crystal	system	functional	remark	result
bare Mo(110)	surface Mo atom (bonded to 10 Mo, and to Ti and I of the adsorbate; level with the adsorbate-free surface's top heavy atom; one of 2 alike) beside intact adsorbed TiI4, coverage 0.89 per nm²	RPBE ΔSCF on r²SCAN+rVV10 geometries	its lab check passed, but had no case like this; partly dissociated, with a bond stretched by over 18%; at best metastable, as a reacted form is lower	binding energy of the Mo 3d5/2 photoemission line (zero at the Fermi level, calibrated using one measured line) 227.50 eV; XPS chemical shift of Mo 3d5/2 from the substrate component -0.39 eV
cleavage of the Si–N bond in the silicon nitride model cluster Si(NHSiH3)F2-NHSiH3 by aqueous OH⁻ in the presence of N(CH3)4⁺	extra explicit H2O: 3, etchant: 1 mol/L, preassociated, mechanism: associative	ωB97M-V/C-PCM//B3LYP-D4	this method missed its lab check; the change with temperature is unreliable; ωB97M-V's Si-N barriers are far below those from measured etch rates	log10(k_Eyring/s⁻¹) per bond at 80 °C with 1 mol/L pre-associated etchant 4.8
dissociation of NbBr5* into NbBr4* and Br* on the Si-terminated NbSi2(10-12) surface precovered with 13.7 Si atoms/nm²	cell cross-section 1.53 nm^2	harmonic transition-state theory on rev-vdW-DF2	this method missed its lab check on clean surfaces' barriers; the layer has a lower arrangement that the search missed; the barrier may be too high, as the path starts above the reactants' lowest state; the surface itself rearranges; may be too fast, as any rise to the separated fragments isn't counted	log10 of the reaction probability per gas-surface collision at 300 °C 0.0
manganese substituted for titanium at the (101) twin boundary in C54-structured TiSi2	one impurity atom per 0.80 nm², a being the shortest cell edge and c the longest	RPBE	not checked against measurements	Rice-Wang ΔW_sep per solute, most favorable free-surface site on either side of the fracture (< 0 embrittling) -0.69 eV
Ta substituting for Rh at the Σ3 (111)[1-10] symmetric tilt grain boundary in RhAl with the CsCl structure	0.61 nm² per solute atom	DFT (r2SCAN)	not checked against measurements; the fracture surfaces are metastable	ΔW_sep per solute atom (Rice-Wang), as-cleaved solute site, negative for embrittlement 0.37 eV; solute-induced change in work of separation, without solute migration to a more stable surface site 0.10 J/m²; ΔE_seg,surf vs substitutional site in bulk RhAl, as-cleaved solute position, negative if bound -1.36 eV
HF-induced Si–Si bond scission in the silicon model cluster SiH(SiH3)2–SiH3 in the aqueous phase	microsolvated by 6 additional H2O, c(etchant) = 1 mol/L, direct path without an adduct	ωB97M-V/C-PCM//B3LYP-D4	this method missed its lab check	activation free energy at 25 °C (largest rise from the reactants or any earlier minimum) 128.0 kJ/mol; log10 of the Eyring rate constant per bond (s⁻¹) at 25 °C and 1 M etchant -9.6
first intermediate formed when OH⁻ cleaves the Si-Si bond of Si(OH)3-Si(SiH3)3 (a cluster model of silicon) in aqueous solution	3 further explicit waters, etchant at 1 mol/L, associative path; at this point: adduct	B3LYP-D4/C-PCM	-	Si(central)–Si(leaving) bond length 2.378 Å
Au adatom on free-standing monolayer WSi2N4	-	r²SCAN+rVV10	not checked against measurements	neutral defect formation energy referenced to fcc Au 3.22 eV